amorphous multicomponent oxide with In, Ga and Zn cations in a mole ratio of 2:1:3, Zn atom (bonded to 4 O; 3.47 Å from the defect) at an O vacancy holding two H (charge 0; as two H on metals; the missing O was bonded to 3 In and 1 Zn; nearest metals In at 2.0 Å, Zn at 2.3 Å, In at 2.5 Å, In at 2.5 Å and Zn at 2.6 Å) by DFT-r2SCAN (remark: such values missed their lab check; a learned potential made the glass) -> electric quadrupole interaction constant C_Q(⁶⁷Zn) 25.6 MHz, EFG asymmetry parameter η 0.86
4H-SiC(0001), with one OH on each top Si atom, ordered monolayer of the aminosilane C14H16F17NSi (O-H* + R-SiMe2(NMe2) → O-SiMe2R* + HNMe2, R = 1H,1H,2H,2H-perfluorodecyl), 2.44 molecules per nm², 1 per cell by rev-vdW-DF2 (remark: not checked against measurements; on the hexagonally stacked one of this polytype's two terraces) -> SAM formation energy per molecule vs the unfunctionalized surface and gas-phase precursor (negative if exothermic) -0.74 eV, area-normalized reaction energy with respect to the uncoated substrate and the vapor (negative values favorable) -1.8 eV/nm²
outward diffusion of B at the N-terminated ε-TaN(10-11) surface, 1.2 B/nm², most stable site at 2.15–4.3 Å depth → most stable site at depth ≤ 2.15 Å by RPBE on rescaled rev-vdW-DF2 geometries (remark: not checked against measurements; the saddle leads to a state with a displaced host atom; not the effective barrier, as the route passes a lower minimum that would trap the atom) -> energy of the saddle point relative to the starting site, without zero-point energy 1.15 eV
Si0.5Ge0.5(100)-(2×1), with one H on each dimer atom, recoil ejection of Ge from the surface, kick along the outward normal to the Ge atom, which has 3 Ge-Ge and 1 Ge-Si bonds to the surface and lies 2.66 Å below the highest atom, 1.22 nm² cell at 0 K by HSE06 on r²SCAN geometries (remark: not checked against measurements) -> energy to remove a neutral Ge atom to infinity without relaxation 7.91 eV
hydrolytic cleavage of the silicon–oxygen bond of the SiO2 model compound SiF3-OSiH3 by H3O⁺ in aqueous acid, 6 added explicit waters, c(etchant) = 1 mol/L, along the associative path by ωB97M-V/SMD//B3LYP-D4 (remark: this method missed its lab check; probably too high, as the hydronium must stay beside the bond) -> ΔG(separated reactants → reactant complex) at 25 °C 27.9 kJ/mol, free energy of the Si–O bond-forming transition state TS1 relative to the isolated reactants at 25 °C 36.5 kJ/mol, relative free energy ΔG of the adduct IM1 at 25 °C (separated reactants taken as zero) 25.5 kJ/mol, Gibbs free energy of the second intermediate (adduct) relative to the separated reactants at 25 °C 22.6 kJ/mol, G_rel of the 3rd TS (H transfer, T = 25 °C, zero at separated reactants) 39.1 kJ/mol, relative free energy ΔG of the adduct INT3 at 25 °C with the separated reactants as reference 39.1 kJ/mol
amorphous gallium zinc oxide with an atomic Ga:Zn ratio of 1:5, Zn atom (bonded to 4 O; 3.64 Å from the defect) at interstitial H (charge -1; as a hydroxyl; nearest metals Zn at 2.4 Å, Zn at 2.5 Å, Zn at 2.5 Å, Zn at 2.8 Å and Zn at 3.1 Å) by DFT-r2SCAN (remark: such values missed their lab check; a learned potential made the glass; it may ionize in a larger cell; metals trap two of the electrons, and in HSE06 such forms are almost never as stable as charge +1; the sign means little, as η is near 1) -> electric quadrupole interaction constant C_Q(⁶⁷Zn) 18.8 MHz, EFG asymmetry parameter η 0.93
bare Cu(111), reaction N2H4 → NHNH2* + H* (dissociative adsorption), 0.88 nm² cell by rev-vdW-DF2//r²SCAN+rVV10 (remark: r2SCAN+rVV10 missed its lab check on barriers) -> surface reaction barrier from the adsorbed reactant, E_act 1.25 eV, saddle-point energy relative to the separated reactants 0.50 eV, barrier for the reverse reaction 1.12 eV, ΔE‡_overall, largest rise from any state to a subsequent one 1.25 eV
GaN, complex formed by Zn on the Ga site and a Ga vacancy defect (Zn_Ga–v_Ga), spin magnetic moments of 2 and 1 μB in charge states -2 and -3, respectively, metastable in charge state -3 by DD-r²SCAN (remark: the pair isn't bound at some charges) -> triple acceptor level (3−/2−) above E_v 2.52 eV, triple acceptor level (3−/2−) below E_c 1.17 eV
amorphous Ga-Zn oxide (Ga:Zn = 1:2), O atom (bonded to 1 Ga and 2 Zn; 3.08 Å from the defect) at interstitial H (charge -1; as H on metal; nearest metals Zn at 1.6 Å, Zn at 1.6 Å, Ga at 3.0 Å, Zn at 3.5 Å and Zn at 3.6 Å) by DFT-r2SCAN (remark: such values missed their lab check; a learned potential made the glass; usually not the lowest form at this charge; includes a lasting rearrangement of the glass) -> ¹⁷O quadrupole coupling constant (C_Q) 4.65 MHz, EFG asymmetry parameter η 0.52
ordered In0.5Al0.5P in P-4m2, Ta on the Al site (Ta_Al) by DD-RSH-CAM -> emission FWHM at 300 K for electron capture in charge state +1 0.21 eV
amorphous In-Ga-Zn oxide (In:Ga:Zn = 1:3:2), O atom (bonded to 2 Ga and 1 Zn; 2.97 Å from the defect) at interstitial H (charge -1; as a hydroxyl; nearest metals Ga at 2.4 Å, Ga at 2.7 Å, Ga at 2.7 Å, Zn at 2.7 Å and Zn at 2.7 Å) by DFT-r2SCAN (remark: such values missed their lab check; a learned potential made the glass; metals trap two of the electrons, and in HSE06 such forms are almost never as stable as charge +1; includes a lasting rearrangement of the glass) -> ¹⁷O quadrupole coupling constant (C_Q) 5.40 MHz, EFG asymmetry parameter η 0.48
NiGe in Pnma, MnP-type, b < a < c, (010)[001] shear, all other stress components relaxed by DFT-r2SCAN -> length of the most stretched Ni–Ni bond at 0% shear strain 2.817 Å, length of the most stretched Ni–Ni bond at 1.4% shear strain 2.842 Å, length of the most stretched Ni–Ni bond at 3.5% shear strain 2.892 Å, length of the most stretched Ni–Ni bond at 7% shear strain 3.006 Å, length of the most stretched Ni–Ni bond at 8.8% shear strain 3.078 Å, length of the most stretched Ni–Ni bond at 9.2% shear strain 3.105 Å